| Compound | Space group | Functional | Remark | ΔE_mix vs. P-3m1 FrAu3Se2 and P-3m1 FrAu3S2 [meV per atom] |
|---|---|---|---|---|
| Fr2Au6Se3S | Cm | r2SCAN0 | doubtful: it includes the strain energy of another functional's geometry | 1.113 |
| Fr2Au6SeS3 | Cm | rev-vdW-DF2 | doubtful: it includes the strain energy of another functional's geometry | 1.647 |